Computed values

amorphous HfO<sub>2</sub> bearing 6.7 OH groups per square nanometer, C atom (bonded to 3 H and Si; one of 2 alike) of intact adsorbed SiMe2Cl2, areal coverage of 0.84 per square nanometer
functional: r²SCAN ΔSCF on r²SCAN+rVV10 geometries
remark: its lab check passed, but had no case like this; one small patch, and a learned potential made the glass; at best metastable, as a reacted form is lower; a bond of the surface opens
core-level C 1s binding energy (from the vacuum level of the adsorbate-free surface, calibrated to one measured line): 288.95 eV

adsorbate-free W (110) facet, C atom (bonded to 3 C, and to W of the surface) of intact adsorbed Pt(MeCp)Me3, areal coverage of 0.88 per square nanometer
functional: r²SCAN ΔSCF on r²SCAN+rVV10 geometries
remark: its lab check passed, but had no case like this; partly dissociated, with a bond stretched by over 18%; at best metastable, as a reacted form is lower
core-level C 1s binding energy (from the Fermi level, calibrated to one measured line): 284.60 eV

unpassivated diamond (100) 2×1 with symmetric dimers, surface C atom (bonded to H and 3 C; 0.1 Å above the adsorbate-free surface's top heavy atom) beside reacted EtSH (split into C2H5S (on C) and H (on C)), areal coverage of 0.99 per square nanometer
functional: PBEsol ΔSCF on r²SCAN+rVV10 geometries
remark: its lab check passed, but had no case like this; other products may be lower
core-level C 1s binding energy (from the vacuum level of the adsorbate-free surface, calibrated to one measured line): 290.53 eV
core-level C 1s binding-energy shift (relative to the substrate's own line): -0.53 eV

adsorbate-free Cu (111) facet, C atom (bonded to 2 H, C and S) of intact adsorbed HexSH, areal coverage of 0.67 per square nanometer
functional: RPBE ΔSCF on r²SCAN+rVV10 geometries
remark: its lab check passed, but had no case like this
core-level C 1s binding energy (from the Fermi level, calibrated to one measured line): 285.36 eV

bare 4H-SiC(11-20), surface C atom (bonded to 3 Si, and to P of the adsorbate; level with the adsorbate-free surface's top heavy atom) beside reacted PH3 (split into PH2 (on C) and H (on Si)), coverage 0.93 per nm²
functional: r²SCAN ΔSCF on r²SCAN+rVV10 geometries
remark: its lab check passed, but had no case like this; other products may be lower
core-level C 1s binding energy (from the vacuum level of the adsorbate-free surface, calibrated to one measured line): 289.14 eV
core-level C 1s binding-energy shift (relative to the substrate's own line): 1.33 eV
initial-state part of the C 1s shift (relative to the substrate's own line): 1.27 eV
final-state (screening) part of the C 1s shift (relative to the substrate's own line): 0.06 eV

bare Cu2O(111), C atom (in C2H5; bonded to 3 H and C) of reacted AlEt3 (split into C4H10Al (on Cu and O) and C2H5O (with O from the slab, with no bond to the surface)), coverage 0.81 per nm²
functional: PBEsol ΔSCF on r²SCAN+rVV10 geometries
remark: its lab check passed, but had no case like this; another termination may be more stable; the surface is metastable, as it has a lower form; other products may be lower
core-level C 1s binding energy (from the vacuum level of the adsorbate-free surface, calibrated to one measured line): 289.95 eV

clean C54 TiSi<sub>2</sub>(001) surface, C atom (bonded to 3 H and Si; one of 3 alike) of intact adsorbed SiMe3(OMe), areal coverage of 0.64 per square nanometer
functional: RPBE ΔSCF on r²SCAN+rVV10 geometries
remark: its lab check passed, but had no case like this; the thin slab distorts; the surface is metastable, as it has a lower form; at best metastable, as a reacted form is lower; a bond of the surface opens; the hole is probably overscreened in this small cell
core-level C 1s binding energy (from the Fermi level, calibrated to one measured line): 284.94 eV

amorphous Si<sub>3</sub>N<sub>4</sub> surface bearing 4.3 F nm⁻² and 4.3 NH nm⁻², C atom (bonded to 3 H and N; one of 8 alike) of intact adsorbed Hf(NMe2)4, areal coverage of 0.86 per square nanometer
functional: r²SCAN ΔSCF on r²SCAN+rVV10 geometries
remark: its lab check passed, but had no case like this; one small patch, and a learned potential made the glass; the surface is metastable, as it has a lower form
core-level C 1s binding energy (from the vacuum level of the adsorbate-free surface, calibrated to one measured line): 290.81 eV

a-Al<sub>2</sub>O<sub>3</sub> (7.2 F/nm²), C atom (bonded to 2 C and F; one of 2 alike) of intact adsorbed hexafluorobutadiene, areal coverage of 0.90 per square nanometer
functional: HSE06 ΔSCF on r²SCAN+rVV10 geometries
remark: its lab check passed, but had no case like this; one small patch, and a learned potential made the glass; the surface is metastable, as it has a lower form
core-level C 1s binding energy (from the vacuum level of the adsorbate-free surface, calibrated to one measured line): 294.49 eV

adsorbate-free Mo (110) facet, C atom (bonded to H and 2 C, and to 2 Mo of the surface) of intact adsorbed 2,2,6,6-tetramethyl-3,5-heptanedione (enol), areal coverage of 0.65 per square nanometer
functional: r²SCAN ΔSCF on r²SCAN+rVV10 geometries
remark: its lab check passed, but had no case like this
core-level C 1s binding energy (from the Fermi level, calibrated to one measured line): 284.26 eV

adsorbate-free CoSi<sub>2</sub>(111) cut to expose an intact Si-Co-Si sandwich layer, C atom (in CH3; bonded to 3 H, and to Si of the surface) of reacted InMe3 (split into CH3In (on Co and Si), CH3 (on Co and Si) and CH3 (on Si)), areal coverage of 0.91 per square nanometer
functional: r²SCAN ΔSCF on r²SCAN+rVV10 geometries
remark: its lab check passed, but had no case like this; other products may be lower
core-level C 1s binding energy (from the Fermi level, calibrated to one measured line): 283.43 eV

low-cristobalite SiO<sub>2</sub>(101) with surface chlorine at an areal density of 4.9 nm⁻², C atom (in CH3; bonded to 3 H, and to Si of the surface) of reacted AlMe2Cl (split into CH3AlCl2 (with Cl from the slab, on Cl) and CH3 (on Si)), areal coverage of 0.61 per square nanometer
functional: r²SCAN ΔSCF on r²SCAN+rVV10 geometries
remark: its lab check passed, but had no case like this; other products may be lower
core-level C 1s binding energy (from the vacuum level of the adsorbate-free surface, calibrated to one measured line): 289.69 eV

pristine AlN(10-10), C atom (in C9H17N2Zr; bonded to 3 H and N; one of 4 alike) of reacted ZrCp(NMe2)3 (split into C9H17N2Zr (on Al and N) and C2H6N (on Al)), areal coverage of 0.59 per square nanometer
functional: PBEsol ΔSCF on r²SCAN+rVV10 geometries
remark: its lab check passed, but had no case like this; other products may be lower
core-level C 1s binding energy (from the vacuum level of the adsorbate-free surface, calibrated to one measured line): 290.49 eV

Ge(100)-p(2×2) (clean, buckled dimers), C atom (in C5O5W; bonded to O and W; one of 5 alike) of reacted W(CO)6 (split into C5O5W (on Ge) and CO (on Ge)), areal coverage of 0.78 per square nanometer
functional: PBEsol ΔSCF on r²SCAN+rVV10 geometries
remark: its lab check passed, but had no case like this; other products may be lower; less sure, as electrons probably drifted into a level that the hole pulls down
core-level C 1s binding energy (from the vacuum level of the adsorbate-free surface, calibrated to one measured line): 291.01 eV

pristine TiN(100), C atom (bonded to H and 2 C; one of 3 alike) of intact adsorbed MgCp2, areal coverage of 0.86 per square nanometer
functional: RPBE ΔSCF on r²SCAN+rVV10 geometries
remark: its lab check passed, but had no case like this; partly dissociated, with a bond stretched by over 18%
core-level C 1s binding energy (from the Fermi level, calibrated to one measured line): 284.71 eV

fluorinated bixbyite Y2O3(111), with 3.1 bridging F per nm², C atom (in C2H5S; bonded to 2 H, C and S) of reacted EtSH (split into C2H5S (on Y) and H (on O)), coverage 0.52 per nm²
functional: HSE06 ΔSCF on r²SCAN+rVV10 geometries
remark: its lab check passed, but had no case like this; other products may be lower
core-level C 1s binding energy (from the vacuum level of the adsorbate-free surface, calibrated to one measured line): 290.03 eV

amorphous InGaZnO4 with 6.9 OH per nm², C atom (in C8H23N2Si; bonded to 2 H, N and C; one of 4 alike) of reacted SiH2(NEt2)2 (turned into C8H23N2Si (with H from the slab, on Ga and O)), coverage 0.43 per nm²
functional: r²SCAN ΔSCF on r²SCAN+rVV10 geometries
remark: its lab check passed, but had no case like this; one small patch, and a learned potential made the glass; the surface is metastable, as it has a lower form; other products may be lower
core-level C 1s binding energy (from the vacuum level of the adsorbate-free surface, calibrated to one measured line): 290.76 eV

adsorbate-free Ta (110) facet, C atom (in C5H5; bonded to H and 2 C, and to 2 Ta of the surface; one of 4 alike) of the adsorbed product of the step RuCp2 → Ru(C5H5)* + C5H5*, areal coverage of 0.81 per square nanometer
functional: PBEsol ΔSCF on r²SCAN+rVV10 geometries
remark: its lab check passed, but had no case like this; the product may have lower forms
core-level C 1s binding energy (from the Fermi level, calibrated to one measured line): 284.25 eV

clean (010) surface of β-Ga<sub>2</sub>O<sub>3</sub>, C atom (bonded to O and 2 C) of intact adsorbed acetylacetone (enol), areal coverage of 0.73 per square nanometer
functional: PBEsol ΔSCF on r²SCAN+rVV10 geometries
remark: its lab check passed, but had no case like this; the surface is metastable, as it has a lower form; at best metastable, as a reacted form is lower; a bond of the surface opens; less sure, as electrons probably drifted into a level that the hole pulls down
core-level C 1s binding energy (from the vacuum level of the adsorbate-free surface, calibrated to one measured line): 292.71 eV

(001)-oriented anatase TiO<sub>2</sub> after surface hydroxylation (4.7 × 10¹⁴ terminal OH groups/cm²), C atom (in C5H5Mg; bonded to H, 2 C and Mg; one of 5 alike) of the adsorbed product of the step O-H* + MgCp2 → O-Mg(C5H5)* + CpH, areal coverage of 0.78 per square nanometer
functional: r²SCAN ΔSCF on r²SCAN+rVV10 geometries
remark: its lab check passed, but had no case like this; the real surface's full reconstruction is left out; the product may have lower forms
core-level C 1s binding energy (from the vacuum level of the adsorbate-free surface, calibrated to one measured line): 288.68 eV

bare (-111) surface of monoclinic ZrO<sub>2</sub>, C atom (bonded to 3 H and C; one of 4 alike) of intact adsorbed SiH2(NEt2)2, areal coverage of 0.75 per square nanometer
functional: r²SCAN ΔSCF on r²SCAN+rVV10 geometries
remark: its lab check passed, but had no case like this
core-level C 1s binding energy (from the vacuum level of the adsorbate-free surface, calibrated to one measured line): 289.75 eV

wurtzite ZnO(10-10) hydroxylated to 3.0 terminal and 3.0 bridging OH plus 3.0 adsorbed H<sub>2</sub>O per nm², C atom (in C2H5S; bonded to 3 H and C) of reacted EtSH (split into C2H5S (on Zn) and H2O (with OH from the slab, with no bond to the surface)), areal coverage of 0.75 per square nanometer
functional: HSE06 ΔSCF on r²SCAN+rVV10 geometries
remark: its lab check passed, but had no case like this; other products may be lower
core-level C 1s binding energy (from the vacuum level of the adsorbate-free surface, calibrated to one measured line): 289.31 eV

buckled-dimer Si<sub>0.5</sub>Ge<sub>0.5</sub>(100)p(2×2) surface without adsorbates, C atom (in CH3In; bonded to 3 H and In) of reacted InMe3 (split into CH3In (on Ge and Si), CH3 (on Ge) and CH3 (on Si)), areal coverage of 0.82 per square nanometer
functional: r²SCAN ΔSCF on r²SCAN+rVV10 geometries
remark: its lab check passed, but had no case like this; one random arrangement of the alloy; other products may be lower
core-level C 1s binding energy (from the vacuum level of the adsorbate-free surface, calibrated to one measured line): 288.48 eV

bare Pt(111), C atom (bonded to 3 H and N; one of 6 alike) of intact adsorbed HfCp(NMe2)3, coverage 0.94 per nm²
functional: RPBE ΔSCF on r²SCAN+rVV10 geometries
remark: its lab check passed, but had no case like this
core-level C 1s binding energy (from the Fermi level, calibrated to one measured line): 285.17 eV

adsorbate-free Ti (0001) facet, C atom (in C6H12NSi2; bonded to H and Si, and to 3 Ti of the surface; one of 3 alike) of reacted SiMe3(NHSiMe3) (split into C6H12NSi2 (on Ti) and 7 × H (on Ti)), areal coverage of 0.84 per square nanometer
functional: r²SCAN ΔSCF on r²SCAN+rVV10 geometries
remark: its lab check passed, but had no case like this; other products may be lower
core-level C 1s binding energy (from the Fermi level, calibrated to one measured line): 282.24 eV

bare MgO(100), C atom (bonded to 2 H, N and C; one of 4 alike) of intact adsorbed Hf(NEtMe)4, coverage 0.71 per nm²
functional: HSE06 ΔSCF on r²SCAN+rVV10 geometries
remark: its lab check passed, but had no case like this
core-level C 1s binding energy (from the vacuum level of the adsorbate-free surface, calibrated to one measured line): 290.11 eV

bare Ir(111), C atom (bonded to 3 H and N; one of 4 alike) of intact adsorbed Hf(NEtMe)4, coverage 0.63 per nm²
functional: r²SCAN ΔSCF on r²SCAN+rVV10 geometries
remark: its lab check passed, but had no case like this
core-level C 1s binding energy (from the Fermi level, calibrated to one measured line): 284.53 eV

Si(100)-(2×1), with one NH2 and one H on each dimer, and every NH2 on the same side of the row, C atom (in C2H6In; bonded to 3 H and In; one of 2 alike) of the adsorbed product of the step N-H* + InMe3 → N-InMe2* + CH4, coverage 0.85 per nm²
functional: r²SCAN ΔSCF on r²SCAN+rVV10 geometries
remark: its lab check passed, but had no case like this; the product may have lower forms
core-level C 1s binding energy (from the vacuum level of the adsorbate-free surface, calibrated to one measured line): 287.94 eV

Ru(0001) fully covered with fcc-site H, C atom (in a molecule with no bond to the surface; bonded to 3 H and N; one of 6 alike) of intact adsorbed HfCp(NMe2)3, areal coverage of 0.99 per square nanometer
functional: RPBE ΔSCF on r²SCAN+rVV10 geometries
remark: its lab check passed, but had no case like this; at best metastable, as a reacted form is lower
core-level C 1s binding energy (from the Fermi level, calibrated to one measured line): 284.87 eV

amorphous Ta2O5 with 4.7 OH per nm², C atom (in C4H14N2OZr; bonded to 3 H and N; one of 4 alike) of the adsorbed product of the step O-Zr(NMe2)3* + H2O → O-Zr(NMe2)2(OH)* + HNMe2 (earlier: Zr(NMe2)4 binds at O-H and loses NMe2 as HNMe2), coverage 0.79 per nm²
functional: r²SCAN ΔSCF on r²SCAN+rVV10 geometries
remark: its lab check passed, but had no case like this; one small patch, and a learned potential made the glass; the surface is metastable, as it has a lower form; one NMe2 had taken a further hydrogen beforehand, which the equation doesn't show; the product may have lower forms
core-level C 1s binding energy (from the vacuum level of the adsorbate-free surface, calibrated to one measured line): 290.59 eV

adsorbate-free Co (0001) facet, C atom (bonded to H and 2 C, and to Co of the surface; C-C 1.43 to 1.44 Å, C-surface Co 2.36 Å; one of 2 alike) of intact adsorbed PhSH, areal coverage of 1.19 per square nanometer
functional: r²SCAN ΔSCF on r²SCAN+rVV10 geometries
remark: its lab check passed, but had no case like this; at best metastable, as a reacted form is lower
core-level C 1s binding energy (from the Fermi level, calibrated to one measured line): 284.84 eV

bare, distorted (100) surface of cubic TaN, C atom (bonded to H, 2 C and Co; one of 4 alike) of intact adsorbed CoCp2, areal coverage of 0.65 per square nanometer
functional: r²SCAN ΔSCF on r²SCAN+rVV10 geometries
remark: its lab check passed, but had no case like this; the thin slab distorts; the surface is metastable, as it has a lower form; partly dissociated, with a bond stretched by over 18%; the slab is probably too thin, so it may be 0.4 eV off
core-level C 1s binding energy (from the Fermi level, calibrated to one measured line): 284.23 eV